An Ir substitutional in diamond cubic silicon (Fd3̄m, no. 227) (neutral, 1 unpaired electron) was studied in r2SCAN + T-matrix (remark: not checked against measurements; leaves out scattering by the defect's spin or reorientation; rough, as its electronic state depends on the k-points), where its frequency of the lowest phonon-scattering resonance, sharp or broad, determined from scattering phase shifts equals 1.9 THz.
the gas-phase abstraction MoH2(EtCp)2 + H → MoH2(cyclo[C(CHCH3)CHCHCHCH])(EtCp) + H2 was studied in r2SCAN-D4//ωB97X-D3(BJ) (remark: the same calculation in ωB97M-V missed its lab check on transition metals' reaction enthalpies), where its H(products) − H(reactants) at 298 K equals -82.5 kJ/mol.
the reaction Si2H6* → SiH3SiH2* + H* on Ir(211) precovered with 1.6 hfac per nm² (1.82 nm² cell, hfac: hexafluoroacetylacetonate) was studied in harmonic transition-state theory on optB88-vdW//rev-vdW-DF2 (remark: the same calculation in rev-vdW-DF2 missed its lab check on clean surfaces' barriers; a bond is so stretched that an adsorbate may be little more than its pieces), where its log10(k_rev/s⁻¹) at 300 °C, per site at unit coverages equals -11.5.
Within r2SCAN+rVV10, the reaction Si-O + HCl → Si-Cl + H-O of one molecule with one Si-O bond in a-Zn₂SiO₄ (at one 1.66 Å bond picked for a low transition state and for a low product, with the attacked Si bonded to 4 O, and the leaving O to 1 Si and 2 Zn at angles of 125° and 130° to the bond) (remark: this method missed its lab check on reaction energies; a learned potential made the glass; other bonds change too; the search is unsure in glasses with a metal; the molecule splits at another bond first) is found to have a ΔrE relative to the infinitely separated molecule and glass, negative if exoergic of -0.48 eV.
4H-SiC (P63mc) with In on 1.56% of the Si sites (7.6×10²⁰ cm⁻³) (periodic array of neutral dopants, site beside 4 C (hexagonal), at the undoped r2SCAN lattice, site symmetry 3m) was studied in r²SCAN (remark: not checked against measurements; another form is close in energy, and other methods may prefer it), where its ⟨dNN⟩ around In equals 2.125 Å, its shortest distance from In to an atom in its first coordination shell equals 2.113 Å, its longest bond distance from In to its first coordination shell equals 2.129 Å, its In displacement from the substitutional site equals 0.01 Å, its M_tot per dopant equals 0.37 μB and its average first-shell distance around the replaced atom in the undoped lattice equals 1.888 Å.
Within r2SCAN+rVV10, an MFM capacitor at V = 0 (film: Pca21 Hf₀.₅Zr₀.₅O₂ (001), both electrodes: Mo (110)) (8 cation planes thick, ordered alloy, bcc Mo strained to fit the film, abrupt single-domain model, polarization counted from cubic fluorite, polarized from bottom to top, with one added H atom between cation planes 1 and 2 from the bottom, one per 79 Å², neutral cell, planes counted from the interface that the polarization points away from) (remark: not checked against measurements) is found to have a ΔE_band relative to EF at cation plane no. 1 (defective − defect-free) of -0.16 eV, a ΔE_band relative to EF at cation plane no. 2 (defective − defect-free) of -0.23 eV, a ΔE_band relative to EF at cation plane no. 3 (defective − defect-free) of -0.23 eV, a ΔE_band relative to EF at cation plane no. 4 (defective − defect-free) of -0.18 eV, a ΔE_band relative to EF at cation plane no. 5 (defective − defect-free) of -0.14 eV and a ΔE_band relative to EF at cation plane no. 6 (defective − defect-free) of -0.09 eV.
Within HSE06 (relaxed in HSE06), the F_O defect in a-In-Ga-Zn-O with a cation ratio of In:Ga:Zn = 1:1:2 (at an O site originally bonded to Zn at 1.93 Å, Zn at 2.01 Å, In at 2.08 Å, Zn at 2.11 Å) (remark: a learned potential made the glass; not checked against measurements; one site in one model; includes a lasting rearrangement of the glass) is found to have a Fermi level, counted upwards from the conduction band minimum, at which the ion takes two electrons and parts into a neutral O vacancy and a distant ion (charge +1) of 0.00 eV.
Ni on NiSi₂(111), Si-terminated and precovered with 15.6 Ni adatoms/nm² (1.15 nm² cell) was studied in rev-vdW-DF2, where its shortest Ni(adsorbate)–Ni(surface) bond length equals 2.30 Å and its shortest Ni–Si bond length between adsorbate and surface equals 2.69 Å.
Within DD-RSH-CAM, an interstitial F atom in ordered Hf₀.₅Zr₀.₅O₂ (P1̄, no. 2) (an ordered alloy) (remark: a lower state may be missing; a charge may not be stable; the guest may have taken a host atom's site; this method missed its lab check) is found to have a (2+/3+) thermodynamic transition level above the valence band edge of 1.45 eV, a (2+/3+) thermodynamic transition level below the conduction band edge of 5.07 eV, a (+/2+) thermodynamic transition level above the valence band edge of 1.46 eV and a (+/2+) thermodynamic transition level below the conduction band edge of 5.07 eV.
Within HSE06 on r2SCAN geometries, the Zn vacancy at the Zn core of the 30° Shockley partial in ZnSe (F-43m) (Burgers vector 1/6⟨112⟩, line along ⟨110⟩, glide plane (111), core structure: glide set, unreconstructed, one defect per 16.0 Å of line) (remark: the same calculation in r2SCAN missed its lab check in Si; includes the potential of a charged line, which depends on the cell) is found to have a binding energy to the dislocation in charge state -2 (positive = attractive) of 1.82 eV.
the gas-phase dissociative ionization e⁻ + CrCpF → CrCp + F⁺ + 2 e⁻ was studied in PBE0-D3(BJ)//ωB97X-D3(BJ) (remark: not checked against measurements), where its thermochemical threshold at 0 K equals 23.00 eV.
an unsupported (101) nanosheet comprising 8 cationic layers of orthorhombic Pbcn-HfO₂ (indexed on a 4.9 × 5.7 × 5.2 Å cell, with 2 H2O taken up on each face per 41 Å² cell) was studied in r2SCAN+rVV10 (remark: the same calculation in HSE06 missed its lab check; sensitive to the arrangement of H; the k-mesh can miss a band edge), where its depth of the bulk valence band maximum below the average of the two surface vacuum levels equals 7.11 eV.
gaseous LaCp2H⁻ (doublet, anion of: bis(cyclopentadienyl)hydridolanthanum) was studied in ωB97X-D3(BJ), where its energy of zero-point vibrations equals 4.661 eV.
Within r²SCAN, an In atom (bonded to 5 O; to 6 O without the defect; 2.43 Å from the defect) at an O vacancy (charge 0; the missing O was bonded to 3 In and 1 Zn; nearest metals In at 1.8 Å, In at 2.1 Å, Zn at 2.4 Å, In at 2.4 Å and Ga at 2.9 Å) in amorphous 3:1:1 indium-gallium-zinc oxide (remark: not checked against measurements; a learned potential made the glass; with the core hole its sign may differ) is found to have an In 1s BE shift (initial state only) vs. mean In BE of the defect-free film of 0.50 eV and an initial-state In 1s core-level binding energy shift relative to the same atom in the defect-free structure of 0.61 eV.
Within r2SCAN+rVV10, the reaction O-H* + SiCl4 → O-SiCl3* + HCl (first ligand exchange) on hydroxylated β-Ga2O3(010), with 5.8 terminal OH and 5.8 bridging OH per nm² (1.37 nm² cell) (remark: this method missed its lab check on barriers; a higher saddle may lie on the way) is found to have a barrier height measured from the separated reactants of -0.35 eV and a backward barrier from an intermediate of 1.07 eV.
Within r2SCAN with semicore states, a Zn atom (bonded to 5 O at 1.86 to 2.35 Å) in amorphous Ga-Zn-O with Ga:Zn = 1:1 (defect-free, quenched sample 8) (remark: such values missed their lab check; a learned potential made the glass) is found to have a C_Q(⁶⁷Zn) of -32.6 MHz.
Within r2SCAN+rVV10, tetragonal (P42/nmc) HfO2 with Ga on 9.38% of the cation sites and V on 9.38% of the cation sites (stress-free, one quasi-random Hf26Ga3V3O64 cell) (remark: the tetragonal cell is distorted, and is tetragonal only on average) is found to have an effective CN of Ga of 4.0, a mean Ga bond length of 1.875 Å, an effective CN of Hf of 6.3, a mean Hf bond length of 2.113 Å, an effective CN of V of 4.6 and a mean V bond length of 1.798 Å.
gaseous InMeI (name: iodo(methyl)indium) was studied in G0W0@ωB97X-D3(BJ)//ωB97X-D3(BJ) (remark: not checked against measurements), where its vertical ionization energy from occupied level 1 (counted from the HOMO, degenerate levels as one) equals 7.7 eV, its vertical ionization energy from occupied level 2 (counted from the HOMO, degenerate levels as one) equals 9.4 eV, its vertical ionization energy from occupied level 3 (counted from the HOMO, degenerate levels as one) equals 9.5 eV, its vertical ionization energy from occupied level 4 (counted from the HOMO, degenerate levels as one) equals 9.7 eV, its vertical ionization energy from occupied level 5 (counted from the HOMO, degenerate levels as one) equals 10.4 eV and its vertical ionization energy from occupied level 6 (counted from the HOMO, degenerate levels as one) equals 12.6 eV.
The band of the C-C stretch of CH bonded to two C and Pt (mixed with the bend of CH bonded to two C and Pt; the 2nd highest in wavenumber of 4 such; one mode per cell) at the reacting site after the step Pt(MeCp)Me3 → C9H15Pt* + H* (Pt(MeCp)Me3 dissociates at a C-H bond of the ring's methyl) on Ru(0001) covered by a quarter monolayer of hcp-hollow O in a (2×2) structure (1.0 nm² cell) was studied in rev-vdW-DF2 (remark: not checked against measurements; the product may have lower forms), where its IR intensity per cell with the field normal to the surface equals 1.4 km/mol.
Within rev-vdW-DF2, an ordered monolayer of the amine C12H27N (R-NH2 → RNH2*, R = dodecyl) on bare GaN(10-10) (2.43 molecules per nm², 2 per cell) (remark: this kind of calculation missed its lab check; such tilts were far too large; protons moved, so the layer isn't quite the equation's product) is found to have an avg. tail tilt vs. surface normal of 66.5 deg.
Within r2SCAN on r2SCAN+rVV10 geometries, reacted benzaldehyde (turned into C8H9O (with CH3 from the slab, on Si)) on amorphous SiO2 with 2.1 OSiMe3 and 2.1 OH per nm² (coverage 0.69 per nm²) (remark: one small patch, and a learned potential made the glass; the surface is metastable, as it has a lower form; other products may be lower) is found to have an adsorption-induced vacuum level shift ΔE_vac (relative to the surface without adsorbate) of -0.01 eV.
Within PBEsol + harmonic transition-state theory on rescaled r2SCAN geometries and vibrations, Nᵢ diffusion in cubic gold (Fm3̄m, no. 225) (remark: the same calculation in r2SCAN missed its lab check on diffusivities) is found to have a log10 diffusivity (m²/s, T = 100 °C) of -15.8, a log10 diffusivity (m²/s, T = 400 °C) of -11.5, a log10 diffusivity (m²/s, T = 800 °C) of -9.5, an activation energy for diffusion from the Arrhenius slope at 400 °C of 0.71 eV and a common logarithm of the diffusion frequency factor D₀ in m²/s at 400 °C of -6.2.
Within r²SCAN, a Zn atom (neighbours O at 1.98, 2.00 and 2.00 Å; H at 1.65 Å; nearest metal In at 2.94 Å; 1.65 Å from the defect) at interstitial H (charge -1; as H on metal; nearest metals Zn at 1.7 Å, Ga at 2.0 Å, Zn at 2.0 Å, Ga at 3.1 Å and Zn at 3.2 Å) in amorphous 2:1:2 indium-gallium-zinc oxide (remark: not checked against measurements; a learned potential made the glass; usually not the lowest form at this charge; without the cell's charged background, about 0.2 eV higher per unit of positive charge; with the core hole its sign may differ) is found to have a Zn 1s BE shift (initial state only) vs. mean Zn BE of the defect-free film of 0.45 eV and an initial-state Zn 1s core-level binding energy shift relative to the same atom in the defect-free structure of 0.62 eV.
Within LAK on r2SCAN geometries, an O atom (bonded to 1 In and 2 Ga; 2.67 Å from the defect) at an O vacancy holding two H (charge +2; as one H on metal and a hydroxyl; the missing O was bonded to 2 In and 1 Ga; nearest metals Ga at 1.9 Å, In at 2.3 Å, In at 2.4 Å, In at 3.4 Å and Ga at 3.5 Å) in amorphous In-Ga oxide (In:Ga = 1:2) (remark: such values missed their lab check; a learned potential made the glass; includes a lasting rearrangement of the glass) is found to have a nuclear quadrupole coupling constant C_Q of ¹⁷O of 5.39 MHz.